DFT results

HSE06 predicts that a complex of a La-on-Hf substitution and a La-on-Hf substitution (La(Hf)–La(Hf)) in HfO₂ in Pca2₁ (in its lowest form at each charge) (remark: the pair may not be bound; its two charges lie on unlike sites or axes; not checked against measurements) has a transition level ε(0/2-) measured from the VBM of 1.03 eV, a pressure coefficient of the energy separation from the VBM up to the (0/-2) level of 7 meV/GPa and a pressure coefficient of the depth of the (0/-2) charge transition level below the conduction band edge of 2 meV/GPa.
r²SCAN+rVV10 with spin–orbit coupling gives molybdenum ad-atom on a free-standing MoSi₂N₄ sheet one layer thick (remark: such values missed their lab check) a transition level ε(+/0) measured from the VBM of 0.79 eV, a transition level ε(+/0) measured down from the CBM of 1.11 eV and a CTL (+1/0) w.r.t. vacuum of -4.69 eV.
HISS gives an O-on-N substitution (O(N)) in hexagonal BN (net spin 0 μB at charge +1 and 1 μB at charge 0) (remark: this method missed its lab check) a transition level ε(+/0) measured from the VBM of 5.32 eV and a transition level ε(+/0) measured down from the CBM of 0.94 eV. In the lab, BN (h-BN, P63/mmc) shows a defect level below the conduction band of 0.6 eV (for O, donor, O on N site).
DD-RSH-CAM predicts that a Re-on-Hf substitution (Re(Hf)) in hafnon (HfSiO₄) (remark: spin-orbit coupling matters here, and is left out; less sure for a partly filled d or f shell; a charge may not be stable; the carriers may be the host's own) has a transition level ε(2-/3-) measured from the VBM of 7.94 eV and a transition level ε(2-/3-) measured down from the CBM of 0.95 eV.
r²SCAN with HSE06 band edges predicts that Br on N's site in Si2CN4 in Aea2 (on the 8b site with 1 C neighbours at a mean 1.21 Å) (remark: the host's gap may be too narrow) has a transition level ε(2+/0) measured from the VBM of 0.57 eV and a transition level ε(2+/0) measured down from the CBM of 5.21 eV.
HISS predicts that a Re-on-Al substitution (Re(Al)) in AlN (net spin 1 μB at charge +1 and 0 μB at charge 0) (remark: this method missed its lab check) has a transition level ε(+/0) measured from the VBM of 3.68 eV and a transition level ε(+/0) measured down from the CBM of 2.94 eV.
HSE06 predicts that an adatom of As on free-standing monolayer 2H-WS2 (remark: such values missed their lab check) has a transition level ε(+/0) measured from the VBM of 0.51 eV, a transition level ε(+/0) measured down from the CBM of 1.85 eV and a CTL (+1/0) w.r.t. vacuum of -5.60 eV.
HSE06 + a hydrogenic model with r²SCAN's band mass predicts that a Be-on-Al substitution (Be(Al)) in In₃AlAs₄ in P4̄3m (an ordered alloy) (remark: spin-orbit coupling matters here, and is left out; not checked against measurements) has a transition level ε(0/-) measured from the VBM of 0.04 eV and a transition level ε(0/-) measured down from the CBM of 0.99 eV.
r2SCAN gives an extra Sc atom in porous OSG (SiCOH) with CH3:Si = 2:3 (mean over cells' lowest sites) (remark: not checked against measurements; the glass is a bond-switching model) a transition level ε(2+/+) measured from the VBM of 1.61 eV and a transition level ε(+/0) measured from the VBM of 4.72 eV.
HSE06 + a hydrogenic model with r²SCAN's band mass gives B on Sr's site in Aurivillius-phase SrBi2Ta2O9 in Cmc21 (remark: the host's gap is unsure; this method missed its lab check) a transition level ε(+/0) measured from the VBM of 3.76 eV and a transition level ε(+/0) measured down from the CBM of 0.00 eV.
HSE06 gives an Ag-on-Si substitution (Ag(Si)) in ZrSiO₄ in I4₁/amd (remark: not converged with the cell's size; less sure for a partly filled d or f shell; a charge may not be stable; the carriers may be the host's own; the host's gap may be too narrow) a transition level ε(3+/2+) measured from the VBM of 0.18 eV and a transition level ε(3+/2+) measured down from the CBM of 6.27 eV.
HISS predicts that Al on Si's site next to Si on N's site in beta-Si3N4 in P63/m (on the N site with 3 Si neighbours at a mean 1.73 Å, net spin 1 μB at charge +3 and 0 μB at charge +2, in a metastable form at charge +2) (remark: one charge is never the lowest (negative U); this method missed its lab check) has a transition level ε(3+/2+) measured from the VBM of 1.13 eV and a transition level ε(3+/2+) measured down from the CBM of 5.50 eV.
r²SCAN with HSE06 band edges + a hydrogenic model with r²SCAN's band mass gives an interstitial Ag atom (Agᵢ) in rutile GeO₂ in P4₂/mnm (remark: a lower state may be missing; less sure for a partly filled d or f shell; the host's gap may be too narrow) a transition level ε(+/0) measured from the VBM of 3.73 eV and a transition level ε(+/0) measured down from the CBM of 0.02 eV.
r2SCAN gives Zn on Si's site next to interstitial Na in diamond cubic Si in Fd-3m (net spin 1 μB at charge 0 and 0 μB at charge -1) (remark: less sure for a partly filled level; depends on the cell's size; this method missed its lab check) a transition level ε(0/-) measured from the VBM of 0.15 eV and a transition level ε(0/-) measured down from the CBM of 0.62 eV.
PBEsol on r²SCAN geometries predicts that an extra Mo atom in amorphous Al2SiO5 (mean over cells' lowest sites) (remark: not checked against measurements; a learned potential made the glass) has a transition level ε(3+/2+) measured from the VBM of 1.41 eV.
dielectric-dependent range-separated hybrid r²SCAN gives Hf_Mo–H_ad complex in free-standing monolayer 2H-MoTe₂ (remark: the same atoms are lower as another defect; such values missed their lab check) a transition level ε(0/-) measured from the VBM of 0.81 eV, a transition level ε(0/-) measured down from the CBM of 1.10 eV and a CTL (0/-1) w.r.t. vacuum of -4.59 eV.
DD-RSH-CAM predicts that a Cd-on-Ti substitution (Cd(Ti)) in cubic SrTiO₃ in Pm3̄m has a transition level ε(+/0) measured from the VBM of 0.91 eV, a transition level ε(+/0) measured down from the CBM of 3.36 eV, a transition level ε(0/2-) measured from the VBM of 1.33 eV and a transition level ε(0/2-) measured down from the CBM of 2.93 eV.
r2SCAN gives Mg on Si's site next to Ti on Si's site in 4H-SiC in P63mc (on the quasi-cubic site of Si and the quasi-cubic site of Si, net spin 2 μB at charge 0 and 1 μB at charge -1) (remark: the spin is unsure; this method missed its lab check) a transition level ε(0/-) measured from the VBM of 0.38 eV and a transition level ε(0/-) measured down from the CBM of 2.23 eV.
HSE06 predicts that Hf on La's site next to a vacancy of O in hexagonal La2O3 in P-3m1 (in its lowest form at each charge) (remark: its two charges lie on unlike sites or axes; not checked against measurements) has a transition level ε(2+/+) measured from the VBM of 4.23 eV, a pressure coefficient of the energy separation from the VBM up to the (+2/+1) level of 29 meV/GPa and a pressure coefficient of the depth of the (+2/+1) charge transition level below the conduction band edge of -24 meV/GPa.
DD-RSH-CAM predicts that an Au-on-Ba substitution (Au(Ba)) in rhombohedral BaTiO₃ (remark: spin-orbit coupling matters here, and is left out; less sure for a partly filled d or f shell; a charge may not be stable; the carriers may be the host's own; this method missed its lab check) has a transition level ε(3+/2+) measured from the VBM of 0.43 eV, a transition level ε(3+/2+) measured down from the CBM of 4.76 eV, a transition level ε(2+/+) measured from the VBM of 0.51 eV and a transition level ε(2+/+) measured down from the CBM of 4.68 eV.
HISS predicts that a S-vacancy complex (S(C)–V(C)) in cubic diamond (C) (net spin 0 μB at charge 0 and 1 μB at charge -1) (remark: this method missed its lab check) has a transition level ε(0/-) measured from the VBM of 4.16 eV and a transition level ε(0/-) measured down from the CBM of 1.86 eV.
r2SCAN predicts that a Mn-on-Al substitution (Mn(Al)) in rhombohedral perovskite LaAlO₃ (in its lowest form at each charge) (remark: not checked against measurements) has a transition level ε(0/-) measured from the VBM of 3.10 eV.
DD-r²SCAN gives Pd on Zr's site in monoclinic ZrO2 in P21/c (net spin 2 μB at charge +2 and 1 μB at charge +1, in a metastable form at charge +1) (remark: the same atoms are lower as another defect; the host itself traps this carrier about as well) a transition level ε(2+/+) measured from the VBM of 0.84 eV and a transition level ε(2+/+) measured down from the CBM of 5.17 eV.
HSE06 on r²SCAN geometries gives an extra Ag atom in amorphous Al3O3N (mean over cells' lowest sites) (remark: not checked against measurements; a learned potential made the glass; charge or spin leaves the guest in some cells) a transition level ε(2+/+) measured from the VBM of 0.88 eV.